Relaxed structures from a DFT study of a Ge vacancy near the interface of SiO2 on Si0.75Ge0.25(110) strained to Si

They can include metastable forms and reference structures, such as a clean host or a free molecule. Learned potentials proposed many of the starting structures, and made any amorphous part.

A periodic cell (Ge23H6O73Si128, charge -3, net moment 1 μB), relaxed in r2SCAN:
230
Lattice="10.8886 0 0 0 11.5491 0 -0.1192 0.8476 31.2664" pbc="T T T"
Si 1.503 0.331 0.626
Si 1.514 4.107 0.556
Si 7.979 6.088 0.615
Si 1.472 7.913 0.649
Si 7.944 2.175 0.658
Si 2.87 6.049 0.686
Si 2.74 9.892 0.72
Si 2.901 2.214 0.793
Si 6.694 4.149 0.844
Si 6.721 8.045 0.838
Si 8.084 9.945 0.802
Si 6.643 0.227 0.867
Si 0.026 4.126 2.447
Si 0.014 0.308 2.499
Si 9.505 2.206 2.454
Si 9.496 6.025 2.461
Ge 0.02 7.953 2.567
Si 9.547 9.93 2.615
Si 4.035 6.056 2.718
Si 4.001 9.912 2.705
Si 5.361 0.253 2.794
Si 4.057 2.185 2.795
Ge 5.413 4.133 2.82
Ge 5.409 8.001 2.798
Si 1.238 0.274 4.543
Si 8.181 2.189 4.465
Si 1.284 4.171 4.489
Si 8.216 6.044 4.51
Si 6.799 0.29 4.629
Ge 2.615 2.205 4.65
Si 2.676 6.048 4.617
Si 1.303 7.938 4.624
Ge 2.646 9.902 4.646
Ge 8.197 9.899 4.615
Si 6.874 4.126 4.671
Si 6.837 7.94 4.686
Si -0.023 0.239 6.525
Ge 9.475 2.167 6.493
Ge -0.004 4.149 6.515
Si 4.09 6.032 6.522
Si 9.498 6.082 6.487
Si 5.472 0.246 6.579
Ge 4.081 2.201 6.608
Si 5.485 4.134 6.573
Si -0.016 7.97 6.564
Si 5.444 7.963 6.584
Si 4.088 9.888 6.574
Si 9.522 9.884 6.597
Ge 1.352 0.257 8.495
Si 6.801 0.256 8.517
Si 8.143 2.179 8.485
Si 1.338 4.092 8.513
Si 6.779 4.082 8.518
Ge 2.727 6.033 8.504
Ge 8.127 6.042 8.451
Si 1.344 7.981 8.495
Si 6.761 7.999 8.543
Si 2.745 9.862 8.513
Si 8.166 9.888 8.524
Si 2.712 2.209 8.56
Si 9.493 2.165 10.406
Si 0.001 4.063 10.447
Ge 9.541 6.035 10.436
Si 4.018 2.184 10.497
Ge 5.43 4.106 10.499
Si 4.091 6.069 10.469
Si 0.03 7.981 10.463
Si 5.436 7.977 10.499
Si 4.033 9.852 10.488
Si 9.534 9.88 10.455
Si -0.019 11.812 10.465
Ge 5.419 11.799 10.48
Si 2.686 2.177 12.434
Si 8.211 2.163 12.363
Si 6.828 4.035 12.437
Si 1.317 4.085 12.407
Ge 2.734 6.006 12.431
Ge 8.134 6.031 12.432
Si 1.332 7.974 12.439
Si 2.674 9.884 12.419
Ge 8.164 9.897 12.426
Si 1.319 11.807 12.417
Si 6.784 11.846 12.441
Si 6.75 7.983 12.46
Si 4.083 2.137 14.339
Si -0.051 4.069 14.308
Si 9.554 6.043 14.343
Ge 4.227 5.944 14.419
Si -0.038 7.983 14.366
Si 5.404 8.014 14.411
Si 3.995 9.901 14.373
Si 9.489 9.897 14.424
Si 5.411 11.768 14.372
Ge 10.806 11.894 14.369
Ge 9.256 2.249 14.511
Si 5.626 3.913 14.46
Si 1.425 4.11 16.162
Ge 8.059 6.041 16.206
Si 7.98 10.009 16.248
Si 6.753 0.449 16.253
Si 2.773 2.196 16.293
Si 2.77 5.995 16.312
Ge 1.35 7.97 16.343
Si 1.284 11.919 16.35
Si 7.056 3.875 16.432
Si 6.692 8.043 16.383
Si 2.662 9.977 16.359
O 8.327 3.024 17.123
Si 0.176 4.315 18.09
Si 9.506 6.062 18.056
Si 9.359 10.066 18.11
Si 4.124 2.163 18.24
Si 4.143 5.91 18.223
Si 10.666 8.09 18.186
Si 5.412 11.745 18.155
Si 10.67 12.015 18.225
Si 9.412 2.664 18.34
Si 5.591 4.004 18.265
Si 5.248 7.965 18.325
Si 3.903 9.99 18.379
H 3.199 2.207 19.419
O 8.614 5.585 19.396
O 1.043 4.469 19.514
O 6.406 11.696 19.503
O 6.579 3.919 19.627
O 3.289 5.864 19.646
O 8.534 10.09 19.563
O 0.661 11.786 19.637
O 2.878 10.277 19.684
Si 8.198 4.049 19.822
O 6.103 7.735 19.76
Si 1.961 5.429 20.433
Si 7.416 10.861 20.421
Si 0.241 8.01 20.451
Si 1.575 10.769 20.514
O 1.17 6.75 20.935
O 0.807 9.433 21.028
H 9.816 7.848 21.105
Si 6.119 8.214 21.283
O 6.675 9.734 21.335
O 8.611 3.934 21.39
O 8.076 11.926 21.464
O 2.393 4.61 21.764
O 1.879 11.537 21.913
O 4.638 8.237 21.97
O 6.975 7.218 22.266
O 4.902 4.014 22.521
O 3.044 2.161 22.582
Si 3.307 3.748 22.738
Si 8.813 4.581 22.837
Si 7.684 0.865 22.947
O 6.541 2.002 22.949
O 9.204 6.161 22.898
Si 2.054 1.016 23.132
Si 8.121 7.253 23.421
Si 6.072 3.443 23.494
O 10.017 3.8 23.568
O 7.378 4.391 23.596
Si 4.473 8.35 23.571
O 8.445 8.848 23.626
O 8.994 1.378 23.72
O 0.683 1.688 23.678
O 7.075 11.177 23.764
O 3.241 9.305 23.948
H 0.43 9.635 24.098
Si 10.197 2.326 24.203
O 4.143 6.88 24.194
O 5.845 8.939 24.222
O 2.953 4.082 24.296
Si 7.263 9.711 24.368
O 2.684 11.784 24.413
O 0.835 9.91 24.924
Si 2.414 10.273 24.946
O 5.402 3.346 24.981
O 7.854 6.8 24.979
Si 3.957 3.828 25.549
Si 3.628 6.713 25.727
O 10.1 2.492 25.819
O 2.023 6.937 25.82
O 7.623 9.914 25.934
O 10.287 7.117 26.094
Si 8.807 6.453 26.248
O 9.042 4.854 26.329
O 4.06 5.262 26.306
H 6.708 12.251 26.431
O 3.364 2.69 26.516
O 2.897 10.076 26.483
O 4.37 7.877 26.553
Si 0.81 7.049 26.884
Si 9.457 3.428 26.974
Si 6.808 10.89 26.958
O 5.344 10.28 27.168
Si 4.087 9.301 27.268
O 8.129 2.787 27.649
O 8.111 7.038 27.584
O 1.409 1.334 27.754
O 1.024 8.326 27.836
Si 2.692 2.3 27.926
O 0.883 5.783 27.867
O 10.492 3.603 28.207
O 7.524 10.902 28.403
O 9.907 12.05 28.536
O 2.204 3.663 28.654
O 9.716 9.452 28.697
O 3.753 1.493 28.845
Si 0.817 4.486 28.806
O 3.864 8.91 28.824
O 7.38 4.965 28.894
Si 0.587 12.144 28.937
Si 7.447 3.367 29.005
Si 7.417 6.565 28.965
O 5.907 7.158 29.045
Si 0.396 9.2 29.026
O 5.921 2.863 29.073
O 1.156 10.632 29.071
Si 8.967 10.838 29.083
Si 4.767 8.006 29.839
Si 4.803 2.081 29.931
O 8.306 2.931 30.313
O 8.307 7.006 30.254
O 0.724 1.346 30.361
O 0.591 4.88 30.351
O 0.531 8.529 30.483
O 3.777 7.003 30.636
O 8.863 10.931 30.681
O 5.53 0.926 30.788
O 5.533 9.012 30.838
H 3.557 10.755 30.837
O 3.985 3.072 30.904
H 5.604 5.032 30.986

A periodic cell (Ge23H6O73Si128, charge +2), relaxed in HSE06:
230
Lattice="10.8886 0 0 0 11.5491 0 -0.1192 0.8476 31.2664" pbc="T T T"
Si 1.52 4.097 0.541
Si 1.507 0.327 0.623
Si 7.936 2.174 0.643
Si 7.972 6.087 0.614
Si 2.869 6.043 0.67
Si 1.476 7.907 0.651
Si 2.734 9.887 0.714
Si 2.91 2.207 0.778
Si 6.689 4.147 0.835
Si 6.716 8.042 0.836
Si 8.07 9.947 0.795
Si 6.636 0.23 0.865
Si 0.019 4.134 2.448
Si 0.006 0.316 2.503
Si 9.5 2.215 2.462
Si 9.495 6.036 2.455
Ge 0.017 7.961 2.566
Si 9.546 9.937 2.606
Si 4.027 6.058 2.71
Si 3.99 9.917 2.702
Si 5.347 0.258 2.792
Si 4.053 2.193 2.794
Ge 5.407 4.137 2.81
Ge 5.394 8.004 2.792
Si 1.228 0.285 4.541
Si 8.154 2.209 4.46
Si 1.276 4.182 4.481
Si 8.2 6.062 4.482
Si 6.788 0.304 4.617
Ge 2.601 2.216 4.638
Si 2.662 6.063 4.596
Si 1.294 7.958 4.607
Ge 2.636 9.919 4.637
Ge 8.188 9.915 4.589
Si 6.862 4.148 4.657
Si 6.823 7.962 4.669
Si 5.449 0.276 6.545
Si 10.839 0.26 6.507
Ge 9.461 2.189 6.478
Si 5.462 4.165 6.538
Ge 10.853 4.176 6.485
Si 4.078 6.065 6.492
Si 9.483 6.119 6.457
Si 10.862 7.997 6.548
Ge 4.071 2.229 6.579
Si 5.423 7.995 6.563
Si 4.074 9.921 6.561
Si 9.503 9.904 6.578
Ge 8.094 6.106 8.409
Ge 1.335 0.294 8.467
Si 6.777 0.286 8.478
Si 2.697 2.243 8.518
Si 8.09 2.215 8.452
Si 1.329 4.128 8.462
Si 6.762 4.135 8.479
Ge 2.718 6.064 8.463
Si 1.341 8.024 8.473
Si 6.701 8.045 8.535
Si 2.732 9.906 8.499
Si 8.128 9.915 8.491
Ge 5.381 0.296 10.416
Si 10.839 0.296 10.434
Si 9.495 2.218 10.38
Si -0.035 4.131 10.375
Ge 5.413 4.126 10.444
Si 4.058 6.104 10.439
Ge 9.536 6.112 10.364
Si 0.019 8.059 10.418
Si 9.499 9.93 10.401
Si 3.984 2.222 10.47
Si 5.372 8.033 10.504
Si 3.963 9.92 10.507
Si 7.983 2.215 12.158
Si 1.296 4.096 12.305
Ge 8.137 6.111 12.346
Si 1.188 0.379 12.439
Si 2.662 2.202 12.406
Si 6.78 4.162 12.44
Ge 2.66 6.105 12.382
Si 6.718 8.03 12.43
Si 1.293 8.075 12.399
Ge 8.166 9.91 12.379
Si 6.752 11.823 12.41
Si 2.62 10 12.474
Si 4.063 2.188 14.289
Si 5.435 4.08 14.336
Si 0.158 4.425 14.302
Ge 4.112 6.087 14.339
Si 9.484 6.168 14.297
Si 5.42 11.842 14.327
Si 0.008 8.067 14.355
Si 5.419 8.065 14.392
Si 9.449 9.935 14.395
Si 4.014 9.953 14.388
Ge 10.668 0.462 14.471
Ge 8.562 2.075 15.924
Si 6.935 3.986 16.123
Si 1.506 4.103 16.175
Ge 8.085 6.063 16.198
Si 6.863 11.864 16.178
Si 2.811 2.168 16.251
Si 2.738 6.083 16.255
Si 8.074 9.883 16.278
Si 2.693 9.973 16.35
Si 1.319 11.906 16.331
Ge 1.307 8.014 16.375
Si 6.667 8.016 16.391
Si 9.545 5.962 18.044
Si 9.747 2.329 18.076
Si 5.584 4.06 18.102
Si 0.221 4.223 18.071
Si 4.12 5.939 18.143
Si 4.187 2.193 18.169
Si 9.42 9.977 18.183
Si 5.543 11.831 18.153
Si 10.676 7.992 18.26
Si 4.03 10.034 18.329
Si -0.012 11.814 18.274
Si 5.267 7.954 18.363
O 8.568 2.771 19.127
O 8.632 5.507 19.332
H 3.308 2.231 19.37
O 6.418 4.128 19.521
O 1.074 4.334 19.473
O 3.276 5.745 19.525
O 6.491 11.727 19.479
O 8.559 10.104 19.573
O 0.891 11.613 19.619
O 3.208 10.411 19.708
O 6.072 7.706 19.779
Si 7.997 4.11 19.862
Si 2.011 5.28 20.409
Si 0.397 7.93 20.518
Si 7.444 10.865 20.463
Si 1.845 10.699 20.564
O 1.202 6.579 20.9
O 1.215 9.262 20.906
H 10.007 7.94 21.243
Si 6.105 8.201 21.323
O 6.638 9.728 21.268
O 8.385 4.01 21.396
O 8.09 11.91 21.498
O 2.497 4.471 21.69
O 1.987 11.47 21.95
O 4.632 8.219 21.995
O 7.004 7.216 22.249
O 3.113 2.082 22.596
O 4.96 3.95 22.55
Si 3.374 3.662 22.755
Si 8.758 4.561 22.866
O 9.187 6.13 22.902
Si 7.716 0.817 23.011
O 6.612 1.984 23.015
Si 2.097 0.972 23.176
O 9.982 3.702 23.438
Si 8.125 7.24 23.444
O 0.718 1.678 23.632
Si 6.097 3.4 23.577
Si 4.463 8.33 23.609
O 8.445 8.831 23.63
O 7.38 4.373 23.703
O 9.049 1.263 23.768
O 7.053 11.123 23.755
O 3.245 9.296 23.982
Si 10.224 2.279 24.178
O 4.114 6.863 24.21
O 5.861 8.883 24.219
O 2.968 4.04 24.279
Si 7.264 9.676 24.394
O 2.692 11.77 24.475
O 0.814 10.053 24.817
H 0.383 9.204 24.915
O 5.385 3.294 25.033
O 7.882 6.801 25
Si 2.406 10.257 24.98
Si 3.937 3.801 25.566
O 10.132 2.525 25.781
Si 3.625 6.696 25.751
O 2.024 6.949 25.871
O 7.617 9.899 25.951
O 10.312 7.14 26.128
O 9.089 4.865 26.333
O 4.035 5.236 26.309
Si 8.835 6.457 26.269
H 6.7 12.24 26.433
O 3.312 2.684 26.531
O 2.886 10.011 26.509
O 4.395 7.843 26.572
Si 0.822 7.031 26.943
Si 9.484 3.429 26.956
Si 6.796 10.881 26.965
O 5.337 10.265 27.177
Si 4.1 9.268 27.276
O 8.154 2.799 27.644
O 8.136 7.023 27.609
O 1.412 1.308 27.806
O 0.892 5.771 27.92
O 1.012 8.313 27.894
Si 2.683 2.287 27.95
O 10.507 3.582 28.202
O 7.511 10.897 28.413
O 9.898 12.038 28.561
O 2.201 3.636 28.711
O 9.699 9.441 28.732
Si 0.815 4.458 28.824
O 3.88 8.881 28.837
O 3.768 1.502 28.86
O 7.403 4.956 28.946
Si 7.481 3.361 29.004
Si 7.442 6.553 28.982
Si 0.57 12.127 28.968
O 5.96 2.848 29.107
O 5.938 7.145 29.089
Si 0.372 9.192 29.065
O 1.134 10.619 29.148
Si 8.95 10.83 29.086
Si 4.781 7.989 29.844
Si 4.821 2.079 29.932
O 8.329 2.927 30.332
O 8.327 6.993 30.285
O 0.686 1.331 30.403
O 0.57 4.845 30.378
O 0.495 8.524 30.532
O 3.796 6.99 30.66
O 8.842 10.929 30.693
O 5.521 0.92 30.813
O 4.014 3.062 30.935
O 5.518 9 30.866
H 3.581 10.752 30.86
H 5.581 5.033 31

A periodic cell (Ge23H6O73Si128, charge +1, net moment 1 μB), relaxed in HSE06:
230
Lattice="10.8886 0 0 0 11.5491 0 -0.1192 0.8476 31.2664" pbc="T T T"
Si 1.515 0.331 0.649
Si 1.532 4.099 0.566
Si 7.983 6.101 0.623
Si 7.946 2.184 0.689
Si 2.881 6.049 0.692
Si 1.488 7.913 0.676
Si 2.747 9.894 0.748
Si 2.918 2.211 0.81
Si 6.721 8.051 0.845
Si 8.077 9.957 0.809
Si 6.644 0.24 0.894
Si 6.701 4.16 0.86
Si 0.012 0.322 2.529
Si 9.507 2.223 2.515
Si 0.028 4.141 2.475
Si 9.503 6.043 2.473
Ge 0.027 7.968 2.589
Si 9.55 9.943 2.626
Si 4.039 6.063 2.735
Si 4.004 9.926 2.735
Si 5.363 0.267 2.826
Si 4.068 2.201 2.82
Ge 5.424 4.146 2.84
Ge 5.407 8.011 2.808
Si 8.175 2.217 4.534
Si 1.287 4.186 4.513
Si 8.214 6.068 4.508
Si 1.238 0.295 4.568
Si 2.676 6.067 4.627
Si 1.308 7.965 4.633
Ge 8.197 9.923 4.616
Si 6.801 0.313 4.656
Ge 2.616 2.223 4.666
Si 6.874 4.155 4.691
Si 6.833 7.966 4.691
Ge 2.65 9.928 4.671
Si 10.852 0.271 6.54
Ge -0.018 4.177 6.526
Si 4.088 6.065 6.529
Si 9.502 6.122 6.483
Si 5.47 0.286 6.593
Ge 4.083 2.235 6.61
Ge 9.467 2.196 6.576
Si 5.48 4.168 6.577
Si -0.014 8.007 6.573
Si 5.434 7.999 6.589
Si 4.089 9.932 6.596
Si 9.517 9.913 6.603
Ge 8.114 6.098 8.433
Ge 1.344 0.306 8.501
Si 6.798 0.3 8.529
Si 1.332 4.129 8.514
Si 6.778 4.128 8.517
Ge 2.721 6.071 8.5
Si 1.354 8.031 8.498
Si 6.732 8.043 8.55
Si 2.747 9.916 8.535
Si 8.145 9.924 8.518
Si 8.13 2.22 8.598
Si 2.71 2.251 8.552
Si -0.023 4.109 10.443
Ge 9.547 6.095 10.395
Si 0.021 8.05 10.435
Si 9.521 9.939 10.427
Ge 5.422 0.318 10.485
Si 10.845 0.316 10.469
Si 4.006 2.239 10.493
Ge 5.428 4.147 10.479
Si 4.071 6.109 10.469
Si 5.407 8.028 10.509
Si 4.024 9.924 10.517
Si 9.471 2.224 10.592
Si 2.649 2.224 12.405
Si 1.266 4.113 12.398
Si 6.805 4.131 12.432
Ge 2.647 6.073 12.379
Ge 8.15 6.094 12.382
Si 6.767 8.037 12.427
Si 1.302 8.062 12.412
Ge 8.175 9.944 12.396
Si 2.658 9.958 12.447
Si 1.273 11.881 12.413
Si 6.801 0.34 12.453
Si 8.161 2.24 12.644
Si 4.035 2.199 14.294
Si 5.408 4.088 14.288
Ge 4.121 6.133 14.329
Si 9.556 6.125 14.29
Si 5.381 11.85 14.3
Si -0.014 4.181 14.382
Si -0.016 8.041 14.352
Si 5.454 8.08 14.369
Si 4.018 9.935 14.377
Si 9.486 9.927 14.389
Ge -0.056 11.895 14.435
Ge 9.379 2.355 14.949
Si 1.551 4.175 16.123
Ge 8.081 6.077 16.141
Si 6.732 4.123 16.174
Si 8.067 9.958 16.249
Si 6.641 11.8 16.242
Si 2.804 2.203 16.267
Si 2.783 6.103 16.259
Ge 1.319 8.012 16.347
Si 1.412 11.863 16.309
Si 6.647 8.061 16.389
Si 2.739 9.937 16.356
Si 9.744 2.411 17.756
Si 0.243 4.296 17.982
Si 9.522 5.989 17.983
Si 9.401 10.006 18.138
Si -0.038 11.839 18.146
Si 4.123 2.197 18.223
Si 5.51 4.071 18.19
Si 4.076 5.975 18.184
Si 10.651 8.013 18.192
Si 5.442 11.808 18.245
Si 5.269 7.963 18.38
Si 3.959 9.997 18.382
O 8.53 2.821 18.797
O 8.629 5.515 19.285
H 3.207 2.248 19.397
O 0.983 4.374 19.46
O 3.179 5.818 19.543
O 8.564 10.14 19.545
O 6.447 11.717 19.532
O 6.433 4.104 19.556
O 0.764 11.706 19.58
Si 8.038 4.076 19.739
O 3.013 10.334 19.692
O 6.105 7.698 19.778
Si 1.908 5.328 20.404
Si 0.252 7.943 20.466
Si 1.664 10.724 20.523
Si 7.451 10.858 20.463
O 1.1 6.629 20.903
O 0.949 9.333 20.899
H 9.828 7.886 21.126
O 8.533 3.884 21.25
Si 6.119 8.186 21.318
O 6.686 9.699 21.282
O 8.101 11.898 21.506
O 2.395 4.511 21.689
O 1.872 11.471 21.918
O 4.639 8.228 21.979
O 6.975 7.175 22.254
O 2.987 2.091 22.548
O 4.869 3.905 22.47
Si 3.281 3.663 22.716
Si 8.755 4.502 22.735
O 9.166 6.076 22.807
Si 7.667 0.792 23.004
O 6.525 1.925 22.965
Si 2.011 0.958 23.147
O 9.935 3.681 23.443
Si 8.128 7.178 23.412
Si 6.035 3.372 23.47
O 7.325 4.342 23.488
O 0.634 1.631 23.649
Si 4.463 8.321 23.592
O 8.446 8.77 23.616
O 7.037 11.074 23.739
O 8.951 1.282 23.816
O 3.257 9.301 23.966
Si 10.16 2.266 24.198
O 4.088 6.858 24.189
O 5.864 8.841 24.226
O 2.933 4.027 24.26
Si 7.272 9.629 24.377
O 2.66 11.767 24.431
O 0.821 10.02 24.828
H 0.417 9.155 24.885
O 5.376 3.321 24.956
O 7.909 6.721 24.967
Si 2.412 10.255 24.963
Si 3.931 3.796 25.526
Si 3.612 6.691 25.734
O 10.112 2.51 25.801
O 2.013 6.944 25.868
O 7.644 9.863 25.93
O 10.307 7.126 26.136
O 4.026 5.227 26.278
Si 8.835 6.431 26.269
O 9.09 4.845 26.367
H 6.731 12.208 26.397
O 3.343 2.673 26.511
O 2.917 10.027 26.489
O 4.386 7.832 26.558
Si 6.83 10.855 26.941
Si 9.489 3.412 26.991
Si 0.819 7.029 26.951
O 5.371 10.239 27.159
Si 4.116 9.263 27.263
O 8.116 7.018 27.592
O 8.167 2.785 27.692
O 1.442 1.311 27.812
Si 2.714 2.292 27.94
O 0.89 5.771 27.929
O 1.02 8.312 27.895
O 10.533 3.567 28.218
O 7.546 10.892 28.387
O 9.928 12.039 28.571
O 2.231 3.649 28.684
O 9.722 9.445 28.75
Si 0.838 4.454 28.832
O 3.896 8.883 28.824
O 3.801 1.516 28.854
Si 7.499 3.366 29.048
O 7.433 4.961 28.961
Si 7.446 6.559 28.985
Si 0.601 12.129 28.978
O 5.976 2.869 29.147
O 5.936 7.137 29.09
Si 0.396 9.194 29.076
O 1.163 10.619 29.143
Si 8.971 10.836 29.093
Si 4.787 7.994 29.848
Si 4.829 2.09 29.954
O 8.328 7.013 30.284
O 0.719 1.33 30.412
O 8.348 2.941 30.375
O 0.603 4.836 30.386
O 0.524 8.531 30.542
O 3.796 7.007 30.668
O 8.834 10.944 30.694
O 5.527 0.933 30.838
O 4.003 3.067 30.943
O 5.534 9.006 30.861
H 3.586 10.76 30.887
H 5.593 5.034 31.023

A periodic cell (Ge23H6O73Si128), relaxed in HSE06:
230
Lattice="10.8886 0 0 0 11.5491 0 -0.1192 0.8476 31.2664" pbc="T T T"
Si 1.529 4.1 0.567
Si 7.981 6.102 0.623
Si 1.513 0.332 0.657
Si 7.945 2.186 0.698
Si 2.879 6.051 0.697
Si 1.485 7.913 0.686
Si 2.917 2.212 0.815
Si 6.718 8.053 0.847
Si 2.745 9.895 0.76
Si 8.075 9.958 0.814
Si 6.641 0.24 0.902
Si 6.698 4.161 0.869
Si 0.009 0.323 2.536
Si 9.503 2.224 2.526
Si 0.026 4.143 2.478
Si 9.498 6.044 2.477
Ge 0.024 7.969 2.599
Si 9.546 9.944 2.632
Si 4.036 6.064 2.741
Si 4.002 9.927 2.746
Si 5.363 0.269 2.835
Si 4.066 2.202 2.824
Ge 5.406 8.012 2.812
Ge 5.424 4.148 2.851
Si 8.173 2.218 4.549
Si 1.284 4.186 4.517
Si 8.212 6.069 4.517
Si 1.236 0.296 4.575
Si 2.674 6.068 4.636
Si 1.306 7.965 4.645
Ge 8.195 9.924 4.626
Si 6.797 0.314 4.669
Ge 2.616 2.225 4.672
Si 6.871 4.155 4.706
Si 6.829 7.967 4.698
Ge 2.649 9.929 4.683
Si 10.851 0.272 6.549
Ge -0.019 4.178 6.532
Si 4.084 6.065 6.542
Si 9.501 6.12 6.494
Si 5.469 0.289 6.61
Ge 4.08 2.236 6.619
Ge 9.464 2.197 6.593
Si 5.479 4.169 6.597
Si -0.016 8.008 6.588
Si 5.431 7.999 6.597
Si 4.087 9.932 6.611
Si 9.515 9.914 6.612
Ge 8.115 6.095 8.447
Ge 1.34 0.304 8.512
Si 6.794 0.3 8.549
Si 1.33 4.13 8.519
Si 6.774 4.128 8.542
Ge 2.722 6.073 8.518
Si 1.35 8.03 8.516
Si 8.141 9.926 8.528
Si 8.13 2.221 8.623
Si 2.706 2.252 8.559
Si 6.736 8.04 8.555
Si 2.746 9.914 8.552
Si -0.028 4.113 10.445
Ge 9.54 6.094 10.415
Si 9.511 9.937 10.439
Ge 5.425 0.316 10.515
Si 10.835 0.312 10.475
Si 4.008 2.235 10.495
Ge 5.429 4.147 10.513
Si 4.077 6.112 10.484
Si 5.42 8.025 10.516
Si 0.013 8.055 10.456
Si 4.034 9.912 10.529
Si 9.469 2.224 10.62
Si 2.634 2.22 12.389
Si 1.288 4.129 12.378
Ge 2.656 6.094 12.399
Ge 8.14 6.078 12.403
Si 6.772 8.034 12.442
Si 1.282 8.059 12.442
Ge 8.168 9.954 12.415
Si 1.296 11.854 12.393
Si 6.797 0.353 12.49
Si 6.798 4.109 12.475
Si 2.674 9.943 12.461
Si 8.184 2.241 12.698
Si 4.008 2.198 14.271
Si 5.385 4.076 14.332
Ge 4.131 6.125 14.348
Si 9.531 6.078 14.326
Si 5.377 11.873 14.348
Si 0.032 4.184 14.358
Si 10.823 8.025 14.384
Si 5.458 8.079 14.385
Si 4.038 9.94 14.397
Si 9.469 9.941 14.417
Ge -0.002 11.859 14.412
Ge 9.528 2.311 14.919
Si 1.562 4.181 16.124
Si 6.681 3.782 16.233
Ge 8.013 5.904 16.157
Si 8.007 10.125 16.248
Si 6.678 0.621 16.263
Si 2.8 2.199 16.265
Si 2.784 6.109 16.277
Si 1.429 11.847 16.307
Ge 1.304 8.005 16.356
Si 6.692 8.068 16.384
Si 2.742 9.921 16.366
Si 9.771 2.411 17.699
Si 0.252 4.288 17.983
Si 9.501 5.954 17.967
Si 9.38 10.042 18.108
Si -0.029 11.853 18.136
Si 5.445 4.051 18.222
Si 4.079 5.988 18.203
Si 10.586 8.012 18.159
Si 5.423 11.848 18.223
Si 4.043 2.192 18.275
Si 5.289 7.97 18.357
Si 3.986 10 18.367
O 8.531 2.817 18.734
O 8.627 5.496 19.294
H 3.072 2.208 19.405
O 1.017 4.377 19.452
O 8.56 10.166 19.533
O 6.42 11.725 19.527
O 6.425 4.069 19.559
O 3.166 5.903 19.566
O 0.787 11.712 19.567
Si 8.034 4.044 19.705
O 3.045 10.335 19.691
O 6.117 7.697 19.767
Si 1.897 5.364 20.397
Si 0.209 7.957 20.432
Si 7.435 10.871 20.441
Si 1.681 10.718 20.496
O 1.035 6.633 20.891
O 0.955 9.328 20.854
H 9.803 7.938 21.13
O 8.535 3.838 21.223
Si 6.125 8.19 21.298
O 6.692 9.703 21.275
O 8.08 11.905 21.5
O 2.386 4.559 21.697
O 1.872 11.448 21.911
O 4.647 8.233 21.973
O 6.969 7.175 22.246
O 2.934 2.108 22.523
O 4.847 3.894 22.463
Si 3.254 3.675 22.702
Si 8.745 4.476 22.697
O 9.155 6.052 22.782
Si 7.643 0.783 22.997
O 6.486 1.901 22.973
Si 1.99 0.95 23.125
O 9.923 3.668 23.431
Si 8.128 7.16 23.392
Si 6.017 3.362 23.454
O 7.314 4.321 23.454
O 0.603 1.596 23.641
Si 4.473 8.32 23.582
O 8.455 8.751 23.613
O 7.034 11.055 23.735
O 8.915 1.284 23.823
O 3.276 9.31 23.963
Si 10.14 2.255 24.188
O 4.079 6.86 24.181
O 5.872 8.822 24.234
O 2.919 4.022 24.256
Si 7.281 9.611 24.369
O 2.658 11.778 24.416
H 0.454 9.135 24.812
O 0.835 10.012 24.823
O 5.369 3.332 24.948
O 7.912 6.701 24.951
Si 2.425 10.266 24.951
Si 3.921 3.798 25.516
Si 3.601 6.693 25.723
O 10.105 2.505 25.794
O 2.001 6.95 25.857
O 7.658 9.851 25.922
O 10.298 7.122 26.138
O 4.009 5.229 26.27
Si 8.827 6.424 26.261
O 9.085 4.838 26.37
H 6.739 12.196 26.381
O 3.344 2.673 26.508
O 2.928 10.044 26.48
O 4.373 7.83 26.555
Si 0.812 7.03 26.947
Si 6.842 10.844 26.929
Si 9.488 3.405 26.988
O 5.385 10.226 27.151
Si 4.118 9.265 27.255
O 8.102 7.012 27.582
O 8.17 2.779 27.699
O 1.445 1.311 27.814
Si 2.718 2.293 27.938
O 0.892 5.77 27.923
O 1.018 8.311 27.894
O 10.538 3.564 28.211
O 7.553 10.891 28.376
O 9.933 12.038 28.573
O 2.234 3.651 28.68
Si 0.84 4.454 28.828
O 3.898 8.889 28.819
O 9.724 9.445 28.754
O 3.805 1.516 28.852
O 7.429 4.959 28.957
Si 7.439 6.557 28.982
Si 0.606 12.128 28.981
Si 7.5 3.365 29.054
O 5.928 7.135 29.086
Si 0.399 9.194 29.079
O 1.168 10.617 29.139
Si 8.973 10.836 29.094
O 5.977 2.867 29.151
Si 4.784 7.998 29.846
Si 4.829 2.09 29.958
O 8.321 7.013 30.279
O 0.724 1.328 30.413
O 8.348 2.944 30.381
O 0.605 4.836 30.382
O 0.529 8.532 30.544
O 3.79 7.015 30.667
O 8.827 10.948 30.692
O 5.525 0.934 30.843
O 3.997 3.067 30.94
O 5.537 9.008 30.855
H 3.58 10.76 30.894
H 5.592 5.033 31.029
